DFT results

We ran PBEsol on the (101) surface of CaIr2Zn4 in I4/mmm (12.3 Å film) and found that its surface formation energy is 1.61 J/m². We ran HSE06 on Sc₄RuInGa₂ in R-3m and found that its near-Fermi-level density of states (DOS, window half-width ≈ 0.4 eV) is 0.307 states/eV per atom. We ran r²SCAN+SOC on neutral Gaᵢ in Pd₆Ga₈Al in R-3 (30-atom simulation cell) and found that its near-Fermi-level density of states (DOS, window half-width ≈ 0.4 eV) is 0.248 states/eV per atom. When a (11-20) film of BaSrCu2Si2 (about 8 Å thick) is calculated with PBEsol, the near-Fermi-level density of states (DOS, window half-width ≈ 0.2 eV) is 0.854 states/eV per atom. When CoAgCu4 in P4mm is calculated with WC, the net magnetic moment μ is 0.28 μB per atom. We ran HSE06 on a (100) slab of Sc₃SiN in P4/mbm (6.0-Å-thick slab) and found that its calculated electronic band gap is 0.00 eV. When Ge substituting for Al in Ir3RhAl4 in I4/mmm (1 in 16) is calculated with HSE06, the near-Fermi-level density of states (DOS, window half-width ≈ 0.4 eV) is 0.285 states/eV per atom. When Nb₆SnWS₁₆ in Pm is calculated with LDA (remark: doubtful: it includes the strain energy of another functional's geometry), the formation energy is -1.12 eV/atom. When a 2D sheet of 2H-VSe₂ (1L) is calculated with rVV10, the calculated electronic band gap is 0.32 eV. When a neutral La vacancy in rock-salt LaS in Fm-3m (32-atom cell, S-rich) is calculated with PET-MAD-S 1.6 (machine-learned potential), the defect formation enthalpy ΔHf is -2.37 eV. We ran r²SCAN+rVV10 on a 2D sheet of WO₂Cl₂ in Cc (1L) (remark: doubtful) and found that its directionally averaged hole effective mass (harmonic mean) is 1.576 m_e. We ran optB86b-vdW on Co2PdNi2 in R3m and found that its near-Fermi-level density of states (DOS, window half-width ≈ 0.4 eV) is 1.238 states/eV per atom, its spin polarization near the Fermi level is -66.33 % and its maximum local spin moment is 1.736 Bohr magnetons. We ran HSE06 on the (110) surface of ZnGeN2 in I-42d (9.6 Å film) and found that its electron affinity is 3.82 eV. When a sheet of Nb2CSSe in P3m1 (2 layers) is calculated with r²SCAN+D3(BJ) (remark: doubtful), the work function Φ is 5.16 eV. We ran HSE06 on a neutral Cr vacancy (site 3 of 3) in Cr5S8 in C2/m (26-atom cell) (remark: not the ground state) and found that its maximum local spin moment is 2.844 Bohr magnetons. When a (110) slab of YNb₂Ru₃ in P4/mmm (4.4-Å-thick slab) is calculated with HSE12, the near-Fermi-level density of states (DOS, window half-width ≈ 0.2 eV) is 0.439 states/eV per atom.